DFT results

compound; space group; method; r2SCAN band gap without spin-orbit coupling [eV]
GaGeRbSe3; Cmcm; r2SCAN meta-GGA; 0.59
BaNiSc2S4; Cmcm; r2SCAN meta-GGA; 0.14
Li2BaTiSe4; I-42m; r2SCAN meta-GGA; 1.88
CaF5KRb2; P4/mmm; r2SCAN meta-GGA; 6.12
LaRbSeTe; R3m; r2SCAN meta-GGA; 2.10
O8Rb3SnTl3; R-3m; r2SCAN meta-GGA; 1.43
C14H12Ag2N8S2; Aea2; r2SCAN meta-GGA; 1.65
HfMgN2; R-3m; r2SCAN meta-GGA; 1.58
C5H6N4; P-1; r2SCAN meta-GGA; 3.07
P11Rb3; Pbcn; r2SCAN meta-GGA; 2.04
C11H21O2P; P-1; r2SCAN meta-GGA; 4.38
Ga4Se3; Pnnm; r2SCAN meta-GGA; 0.95
As3GeKNa4; Pnma; r2SCAN meta-GGA; 0.83
RuSeTe; Fdd2; r2SCAN meta-GGA; 0.58
C4Cs4N4Re6S9; P-1; r2SCAN meta-GGA; 1.66
Rb3ScBi2; Ibam; r2SCAN meta-GGA; 0.82